Within r2SCAN with HSE06 band edges, a native Sm interstitial in O2RbSm (space group R-3m, #166) (growth conditions giving the lowest defect formation energy) (remark: further charges may be stable) is found to have a defect formation enthalpy with the Fermi energy at midgap of 3.52 eV. Within r2SCAN+rVV10 with HSE06 band edges, a S vacancy defect in AlCdSSb (space group R3m, #160) (growth conditions giving the lowest defect formation energy) is found to have a defect formation enthalpy with the Fermi energy at midgap of 1.48 eV. Substitutional Co on the Hg site in BeHg2Te3 (space group Cmc21, #36) (growth conditions giving the lowest defect formation energy) was studied in r2SCAN+rVV10 with HSE06 band edges, where its formation energy in the 0 charge state with the Fermi level at the valence band maximum equals 0.44 eV and its formation energy in the -1 charge state with the Fermi level at the valence band maximum equals 1.34 eV. Within DFT (r2SCAN), the (110) surface plane of Al8CaCu4 (space group I4/mmm, #139) (outermost layer CaCu2, subsurface 2 Al) is found to have an E_vac − EF of 3.0 eV.